Computed values

r²SCAN+rVV10 predicts that P31c Si3N4(10-10) on P63/mmc Co(10-11), which rearranged (remark: this method missed its lab check) has a bulk static dielectric constant of the film material along the film normal of 7.84 and a clamped-ion bulk permittivity of the film material in the film thickness direction of 4.07. r²SCAN+rVV10 gives a monoclinic Pd7Se2(001)/orthorhombic CaSnO3(010) stack (remark: this method failed a lab check: work of separation) a separation work of 1.57 J/m^2. HSE06+SOC predicts that the InxGa1−xP (x = 0.4375)/Ge heterojunction, strained to GaAs (110) has a VBO (In0.4375Ga0.5625P relative to Ge) of -1.002 eV, a calculated E_g(In0.4375Ga0.5625P) of 1.942 eV and a calculated E_g(Ge) of 0.711 eV. r²SCAN+rVV10 gives a hexagonal Nd(0001)/cubic CoSi(100) stack a separation work of 3.39 J/m^2, a shortest distance across the interface of 2.62 Å and a Φ(Nd) − Φ(CoSi) of -1.28 eV.